DFT results

Compound	Case	Functional	Remark	ΔG‡(25 °C, largest rise from reactants or any earlier minimum) [kJ mol⁻¹]
attack of two HF molecules in water that cleaves the Si–O bond of Si(OH)3-OSi(OH)3 (a molecular model of SiO2)	associative mechanism, not the lowest pathway located, 3 additional explicit waters, preformed etchant complex at 1 mol/L	ωB97M-V/SMD//B3LYP-D4	this method missed its lab check	53.3
aqueous cleavage of the Ge-O bond of GeH3-OH by H2O2 (keeping its O-O bond)	3 extra explicit H2O, [etchant] = 1 M, associative alternative to the lowest pathway found	ωB97M-V/SMD//B3LYP-D4	this method missed its lab check; rough, as a constrained structure stands in for a saddle	92.6